formula & space group & system & method & result \\
\hline
ordered Ga2P0.5Sb0.5Bi & P-42m, tetragonal & - & r²SCAN & density 6.319 g/cm³; mean distance to the nearest neighbour 2.540 Å; lattice constant a 6.052 Å; lattice constant c 6.097 Å; mean distance from Bi to its 4 nearest neighbours 2.707 Å; mean distance from Sb to its 4 nearest neighbours 2.660 Å \\
SnGe7 & C2/m & Tl substituting for Sn, 1 in 4 & GFN1-xTB (tight binding) & density of states within about 0.4 eV of the Fermi level 0.146 states/eV per atom \\